## Ga4TeS3 [Cm]
PET-OMAD-S+D3(BJ) (machine-learned potential) results
energy of formation: -0.57 eV/atom

## Ta₄WMo₅ [No. 123]
DFT-r2SCAN results
energy of formation: -0.18 eV/atom

## Cu2GeS2Se [Imm2]
DFT (LDA) results
remark: doubtful: it includes the strain energy of another functional's geometry
energy of formation: -0.33 eV/atom

## In3Al2Sb5 [I-4m2]
rMS-RPBEl results
remark: doubtful: it includes the strain energy of another functional's geometry
energy of formation: -0.12 eV/atom

## SrNiGeN [No. 129]
PET-OMat-S (machine-learned potential) results
energy of formation: -0.59 eV/atom

## Ti₃TaNb₂GeSi₂ [No. 38]
vdW-DF2 results
energy of formation: -0.40 eV/atom

## ThPbI₆ [No. 163]
MACE-MPA-0 (machine-learned potential) results
energy of formation: -1.18 eV/atom

## Fe₄ZnGa [No. 12]
SevenNet-0 (machine-learned potential) results
energy of formation: -0.10 eV/atom

## CdPb5S6 [C2/m]
DFT-PBEsol results
energy of formation: -0.55 eV/atom

## Mo3S4Te2 [Cm]
rVV10 results
energy of formation: -0.68 eV/atom

## PdPt₂F₉ [No. 150]
PET-MAD-S 1.6 (machine-learned potential) results
energy of formation: -1.38 eV/atom

## 3R-ScAgO₂
r2SCAN+D3(BJ) results
energy of formation: -2.52 eV/atom

## TaAlCo2Cu2 [Imm2]
DFT-PBEsol results
energy of formation: -0.12 eV/atom

## ZrTa₂WC₄ [No. 160]
DFT-PBEsol results
energy of formation: -0.57 eV/atom

## In₃GaV₄O₁₆ [No. 5]
DFT-PBEsol results
energy of formation: -2.10 eV/atom

## PbMnBr₄ [No. 10]
r2SCAN+rVV10 results
energy of formation: -1.31 eV/atom

## AuAg₂SiSe₄ [No. 121]
PET-MAD-S 1.6 (machine-learned potential) results
energy of formation: -0.20 eV/atom

## Ca₆AuSb₂ [No. 189]
OFR2 results
remark: doubtful: it includes the strain energy of another functional's geometry
energy of formation: -0.83 eV/atom

## Ta₄Co₃IrGe₄ [No. 6]
DFT-r2SCAN results
energy of formation: -0.41 eV/atom

## CaNi₂O₅ [No. 63]
MS-B86bl results
remark: not the ground state; doubtful: it includes the strain energy of another functional's geometry
energy of formation: -1.07 eV/atom

## Sb₂WO₆ [No. 12]
DFT-PBEsol results
energy of formation: -1.70 eV/atom

## La₄Ir₄Zn₃Pd [No. 10]
DFT-r2SCAN results
energy of formation: -0.65 eV/atom

## Cd₃Zn₂S₃Te₂ [No. 8]
DFT-PBEsol results
energy of formation: -0.55 eV/atom

## Sc₂Co₃Al [No. 166]
DFT-r2SCAN results
remark: doubtful: it includes the strain energy of another functional's geometry
energy of formation: -0.30 eV/atom

## Hf₂S₃Se [No. 164]
optB86b-vdW results
remark: doubtful: it includes the strain energy of another functional's geometry
energy of formation: -1.64 eV/atom

## SrPbCrReO₆ [No. 216]
DFT-PBEsol results
remark: doubtful
energy of formation: -1.95 eV/atom

## Cd₂P₃I [No. 15]
BEEF-vdW results
remark: doubtful: it includes the strain energy of another functional's geometry
energy of formation: -0.28 eV/atom

## Hf₆NiGa₂ [No. 189]
LAK results
remark: doubtful: it includes the strain energy of another functional's geometry
energy of formation: -0.38 eV/atom

## CaNb₃O₈ [No. 8]
mBEEF results
remark: doubtful: it includes the strain energy of another functional's geometry
energy of formation: -2.98 eV/atom

## CoPdPt₂Se₆ [No. 148]
OFR2 results
energy of formation: -0.34 eV/atom

## Ba2AuN [R3m]
SevenNet-l3i5 (machine-learned potential) results
energy of formation: -0.57 eV/atom

## Cd2Ge2PAs3 [C2]
vdW-DF-C09 results
energy of formation: -0.03 eV/atom